* HfSiO4 in I41/amd, Ti on Hf's site next to Y on Hf's site, charge 0, spin 1/2, about C1 symmetry, nucleus: Ti with 8 O at 1.96 to 2.57 Å, part of the defect, 2.18 Å from the atom with the most spin: HSE06 (remark: transition-metal guests' couplings missed their lab check) principal ⁴⁷Ti hyperfine value (smallest in size) 3.82 MHz, principal ⁴⁷Ti hyperfine value (middle in size) 4.00 MHz, principal ⁴⁷Ti hyperfine value (largest in size) 4.42 MHz, core-polarization part of the isotropic ⁴⁷Ti hyperfine coupling -1.14 MHz
* wurtzite AlN in P63mc, Ga on Al's site next to Ti on Al's site, charge 0, spin 1/2, about C1 symmetry, nucleus: Ti with 4 N at 1.96 to 2.05 Å, part of the defect and with the most spin: HSE06 (remark: transition-metal guests' couplings missed their lab check; much of the isotropic part may be the PAW potential's error; the orbital term is left out, and may be large) principal ⁴⁷Ti hyperfine value (smallest in size) 10.9 MHz, principal ⁴⁷Ti hyperfine value (middle in size) 33.0 MHz, principal ⁴⁷Ti hyperfine value (largest in size) 66.3 MHz, core-polarization part of the isotropic ⁴⁷Ti hyperfine coupling 55.9 MHz
* rutile TiO2, Fe replacing Ti, charge -1, spin 5/2, about D2h symmetry, nucleus: Ti with 6 O at 1.90 to 2.05 Å, 3.51 Å from the atom with the most spin, mean of 4 alike: HSE06 (remark: hardly checked against measurements for such a metal) principal ⁴⁷Ti hyperfine value (smallest in size) -0.22 MHz, principal ⁴⁷Ti hyperfine value (middle in size) -0.32 MHz, principal ⁴⁷Ti hyperfine value (largest in size) -0.67 MHz, core-polarization part of the isotropic ⁴⁷Ti hyperfine coupling 0.12 MHz